Relaxed structures from a DFT study of these cases:
- methoxo(methyl)bis(methylcyclopentadienyl)hafnium adsorbed on Si(100)-(2×1), with one NH2 and one H on each dimer, and every NH2 on the same side of the row
- the reaction N-H* + Hf(MeCp)2Me(OMe) → N-Hf(MeCp)2(OMe)* + CH4 (Hf(MeCp)2Me(OMe) = methoxo(methyl)bis(methylcyclopentadienyl)hafnium) on Si(100)-(2×1), with one NH2 and one H on each dimer, and every NH2 on the same side of the row
- the reaction N-H* + Hf(MeCp)2Me(OMe) → N-Hf(MeCp)2Me* + MeOH (Hf(MeCp)2Me(OMe) = methoxo(methyl)bis(methylcyclopentadienyl)hafnium) on Si(100)-(2×1), with one NH2 and one H on each dimer, and every NH2 on the same side of the row
- the reaction Si-H* + Hf(MeCp)2Me(OMe) → Si-Hf(MeCp)2(OMe)* + CH4 (Hf(MeCp)2Me(OMe) = methoxo(methyl)bis(methylcyclopentadienyl)hafnium) on Si(100)-(2×1), with one NH2 and one H on each dimer, and every NH2 on the same side of the row

They can include metastable forms and reference structures, such as a clean host or a free molecule. Learned potentials proposed many of the starting structures, and made any amorphous part.

A slab (C13H44HfN4OSi56), relaxed in r2SCAN+rVV10 with the first 32 atoms held:
119
Lattice="10.8715 0 0 0 10.8715 0 0 0 35" pbc="T T F"
H 0.806 0.806 6.005
H 6.239 0.804 6
H 1.912 1.912 6.005
H 7.35 1.914 6
H 3.524 3.524 6.005
H 8.957 3.522 6
H 4.63 4.63 6.005
H 10.068 4.632 6
H 0.804 6.239 6
H 6.242 6.242 6.005
H 7.348 7.348 6.005
H 1.914 7.35 6
H 3.522 8.957 6
H 8.959 8.959 6.005
H 4.632 10.068 6
H 10.066 10.066 6.005
Si 0 0 6.928
Si 5.436 0 6.928
Si 2.718 2.718 6.928
Si 8.154 2.718 6.928
Si 0 5.436 6.928
Si 5.436 5.436 6.928
Si 2.718 8.154 6.928
Si 8.154 8.154 6.928
Si 4.077 1.359 8.287
Si 9.513 1.359 8.287
Si 1.359 4.077 8.287
Si 6.795 4.077 8.287
Si 4.077 6.795 8.287
Si 9.513 6.795 8.287
Si 1.359 9.513 8.287
Si 6.795 9.513 8.287
Si 8.114 0.04 9.636
Si 5.462 2.702 9.643
Si 2.706 5.448 9.641
Si 8.172 5.407 9.644
Si 0.029 8.134 9.631
Si 2.738 10.845 9.643
Si 10.851 2.739 9.656
Si 5.413 8.179 9.655
Si 1.374 1.356 10.931
Si 4.09 4.075 10.933
Si 6.78 6.771 10.926
Si 9.509 9.527 10.875
Si 6.788 1.377 11.094
Si 9.489 4.062 11.094
Si 1.368 6.791 11.057
Si 4.081 9.533 11.095
Si 10.835 0.014 12.215
Si 8.177 8.146 12.172
Si 2.782 2.675 12.253
Si 5.436 5.417 12.289
Si 0.018 5.419 12.437
Si 5.424 0.046 12.509
Si 8.119 2.727 12.534
Si 2.728 8.138 12.46
Si 1.471 3.99 13.649
Si 6.893 9.444 13.629
Si 1.268 9.574 13.641
Si 9.458 6.859 13.655
Si 9.568 1.284 13.757
Si 6.661 4.128 13.835
Si 4.144 6.726 13.759
Si 4.063 1.495 13.866
Si 2.184 0.464 14.87
Si 0.541 2.231 14.902
Si 7.662 5.988 14.877
Si 5.941 7.738 14.914
Si 10.379 8.637 14.878
Si 8.65 10.304 14.932
Si 3.18 4.94 14.974
Si 4.953 3.25 15.299
H 8.157 5.68 16.256
H 10.758 8.266 16.286
H 2.372 10.824 16.258
H 2.042 6.431 16.406
N 5.506 8.458 16.436
N 2.476 5.518 16.484
N 0.33 2.805 16.561
N 8.131 10.463 16.599
H 10.432 3.456 16.675
H 1.782 4.868 16.844
H 7.621 0.433 16.856
H 5.794 5.793 16.885
H 6.254 9.004 16.855
H 4.585 0.136 17
H 2.694 2.081 17.097
H 5.029 7.906 17.137
H 0.233 2.08 17.26
H 8.848 10.289 17.291
C 4.35 0.763 17.85
C 3.348 1.778 17.898
C 5.804 5.399 17.888
H 9.21 1.498 17.97
O 7.266 2.092 18.126
Hf 5.522 2.966 18.145
H 7.963 5.008 18.242
H 3.657 5.416 18.417
C 8.565 2.086 18.627
C 6.949 4.993 18.61
H 8.983 3.098 18.693
C 4.673 5.213 18.721
H 6.686 10.345 18.728
C 4.955 0.679 19.118
C 3.349 2.331 19.185
H 2.715 3.135 19.526
C 6.004 10.581 19.544
H 8.596 1.638 19.628
C 4.381 1.692 19.93
C 6.54 4.535 19.885
C 5.132 4.681 19.944
H 5.542 9.645 19.872
H 6.589 0.1 20.38
H 8.465 4.112 20.738
H 4.517 4.429 20.796
H 4.632 1.875 20.965
C 7.411 4.063 21.006
H 7.189 3.033 21.299
H 7.262 4.688 21.889

A slab (C14H48HfN4OSi56), relaxed in r2SCAN+rVV10 with the first 32 atoms held:
124
Lattice="10.8715 0 0 0 10.8715 0 0 0 35" pbc="T T F"
H 0.806 0.806 6.006
H 6.239 0.804 6
H 1.912 1.912 6.006
H 7.35 1.914 6
H 3.524 3.524 6.006
H 8.957 3.522 6
H 4.63 4.63 6.006
H 10.068 4.632 6
H 0.804 6.239 6
H 6.242 6.242 6.006
H 7.348 7.348 6.006
H 1.914 7.35 6
H 3.522 8.957 6
H 8.959 8.959 6.006
H 4.632 10.068 6
H 10.066 10.066 6.006
Si 0 0 6.928
Si 5.436 0 6.928
Si 2.718 2.718 6.928
Si 8.154 2.718 6.928
Si 0 5.436 6.928
Si 5.436 5.436 6.928
Si 2.718 8.154 6.928
Si 8.154 8.154 6.928
Si 4.077 1.359 8.287
Si 9.513 1.359 8.287
Si 1.359 4.077 8.287
Si 6.795 4.077 8.287
Si 4.077 6.795 8.287
Si 9.513 6.795 8.287
Si 1.359 9.513 8.287
Si 6.795 9.513 8.287
Si 8.131 0.025 9.645
Si 5.458 2.701 9.644
Si 10.848 2.741 9.643
Si 8.169 5.416 9.644
Si 2.696 5.461 9.647
Si 0.028 8.132 9.641
Si 5.412 8.176 9.646
Si 2.741 10.843 9.64
Si 1.357 1.349 10.91
Si 4.083 4.086 10.925
Si 6.786 6.792 10.929
Si 9.52 9.515 10.914
Si 6.793 1.364 11.081
Si 9.508 4.08 11.076
Si 1.364 6.804 11.086
Si 4.072 9.508 11.086
Si 2.731 2.696 12.214
Si 8.171 8.146 12.223
Si 0.006 10.868 12.243
Si 5.427 5.444 12.269
Si 8.156 2.72 12.479
Si 0.001 5.437 12.468
Si 2.725 8.15 12.505
Si 5.438 10.865 12.473
Si 9.597 1.297 13.724
Si 4.012 1.43 13.722
Si 1.445 3.995 13.671
Si 6.726 4.147 13.736
Si 9.448 6.868 13.725
Si 6.898 9.448 13.694
Si 1.287 9.587 13.745
Si 4.153 6.733 13.784
Si 2.206 0.527 14.943
Si 4.917 3.234 14.933
Si 7.649 5.951 14.94
Si 0.515 2.252 14.95
Si 3.168 4.934 14.963
Si 5.968 7.707 14.974
Si 10.354 8.664 14.95
Si 8.667 10.393 14.962
H 5.293 2.831 16.327
H 8.061 5.558 16.326
H 2.582 0.18 16.351
H 10.71 8.287 16.356
N 2.484 5.326 16.494
N 8.341 0.027 16.6
N 0.194 2.803 16.586
H 10.457 3.613 16.639
N 5.7 8.346 16.573
H 5.417 9.318 16.592
H 7.855 0.909 16.708
H 1.905 4.614 16.924
H 2.617 8.302 16.888
H 10.695 2.092 17.207
H 2.971 5.892 17.182
H 5.115 7.827 17.224
H 7.914 10.208 17.205
H 5.647 5.573 17.409
C 2.737 8.356 17.976
H 3.189 9.322 18.228
H 7.43 7.561 18.286
O 3.553 7.302 18.425
H 1.739 8.32 18.426
C 5.731 5.316 18.455
H 4.176 3.733 18.678
H 8.611 6.332 18.72
H 0.825 6.386 18.73
C 4.944 4.347 19.128
C 7.723 6.865 19.073
H 0.921 4.705 19.256
C 6.635 5.891 19.375
C 0.773 5.73 19.6
H 5.973 8.664 19.84
H 10.629 5.799 20.002
H 8.004 7.431 19.962
Hf 4.217 6.502 20.1
C 5.384 4.301 20.473
C 6.396 5.268 20.632
C 1.769 6.091 20.654
C 5.313 8.378 20.666
H 1.681 8.316 20.757
H 4.594 9.193 20.802
C 2.087 7.388 21.134
H 4.993 3.66 21.247
H 2.527 4.101 21.265
C 2.543 5.173 21.399
H 6.921 5.499 21.548
H 5.926 8.335 21.572
C 3.03 7.262 22.181
C 3.32 5.892 22.344
H 3.468 8.074 22.738
H 4.012 5.468 23.056
